Computed values

At the TM level, Sr substituting for Ca (6-fold site) in Ca2LaRuO6 in Pc (1 in 8) (remark: not the ground state; doubtful: it includes the strain energy of another functional's geometry) shows a substitution energy E_sub of 0.94 eV.
According to DFT (PBEsol), a germanium-on-aluminum substitution in ordered Hf0.5Ti0.5Pd2Al in P-6m2 (1 in 8) has a substitution energy E_sub of 0.31 eV.
According to DFT (PBEsol), a zirconium-on-hafnium substitution (3-fold site) in Hf8CN4 in R-3m (1 in 32) has a substitution energy E_sub of -0.11 eV.
At the optB86b-vdW level, a tin-on-antimony substitution (next to 6 Te) in ordered Sb2S1.5Se0.5Te in Cm (1 in 12) (remark: doubtful: it includes the strain energy of another functional's geometry) shows a substitution energy E_sub of -0.14 eV.
At the DFT (PBEsol) level, As substituting for N in Co3N in P6322 (1 in 6) shows a substitution energy E_sub of 2.31 eV.
According to r2SCAN meta-GGA, a tantalum-on-titanium substitution (site 2 of 2) in Ti4InC2P in P-6m2 (1 in 16) has a substitution energy E_sub of 0.28 eV.
At the MACE-MPA-0+D3(BJ) (machine-learned potential) level, an arsenic-on-selenium substitution (site 1 of 3) in ordered InSe0.75S0.25 in Imm2 (1 in 12) shows a substitution energy E_sub of 1.45 eV.
According to MACE-MPA-0+D3(BJ) (machine-learned potential), a germanium-on-lead substitution in tetragonal PbTiO3 (1 in 8) has a substitution energy E_sub of 0.52 eV.
According to DFT-LDA, an arsenic-on-silicon substitution in Co3Si in P63/mmc (1 in 6) (remark: doubtful: it includes the strain energy of another functional's geometry) has a substitution energy E_sub of 1.05 eV.
At the HSE06 hybrid DFT level, a bismuth-on-tin substitution in SnGe11 in Cm (1 in 4) (remark: doubtful: it includes the strain energy of another functional's geometry) shows a substitution energy E_sub of 1.18 eV.
According to DFT-LDA, a cadmium-on-magnesium substitution in Mg6Si2N in Fm-3m (1 in 48) (remark: doubtful: it includes the strain energy of another functional's geometry) has a substitution energy E_sub of 0.89 eV.
According to MACE-MPA-0 (machine-learned potential), a gold-on-cobalt substitution in Mn2CoAl in F-43m (1 in 8) has a substitution energy E_sub of 0.95 eV.
At the HSE06 hybrid DFT level, a tellurium-on-selenium substitution in Y5SnSe4 in I4/m (1 in 12) shows a substitution energy E_sub of 0.94 eV.
According to rev-vdW-DF2, an arsenic-on-tin substitution (site 3 of 4) in MgLa2Sn9 in P4/mmm (1 in 18) has a substitution energy E_sub of -0.06 eV.
According to HSE06 hybrid DFT, Ga substituting for Si (next to 1 Ge, 4 Mo, 4 Si and 1 W) in W2MoGe3Si3 in Fmm2 (1 in 12) has a substitution energy E_sub of 0.57 eV.
At the DFT (PBEsol) level, a cadmium-on-copper substitution in Ba2CuZn in P63/mmc (1 in 8) (remark: doubtful) shows a substitution energy E_sub of -0.12 eV.